Q: What does DD-PBE0 on HSE06 geometries give for Si on Al's site in wurtzite AlN (space group P63mc) (charge 0, spin 1/2, about Cs symmetry, nucleus: Al with 4 N at 1.87 to 1.90 Å, 3.13 Å from the atom with the most spin, mean of 2 alike) (remark: this charge is never the stable one)?
A: The aluminum-27 nuclear quadrupole coupling eQV_zz/h is -2.36 MHz and the Voronoi atomic spin population ρ is 0.013 electrons.

Q: What does DD-PBE0 on HSE06 geometries give for an iron substitutional on aluminum in alpha-Al₂O₃ (charge -2, spin 3/2, about C3 symmetry, nucleus: Al with 6 O at 1.80 to 2.09 Å, 2.76 Å from the atom with the most spin, mean of 3 alike)?
A: The aluminum-27 nuclear quadrupole coupling eQV_zz/h is -3.25 MHz and the Voronoi atomic spin population ρ is -0.001 electrons.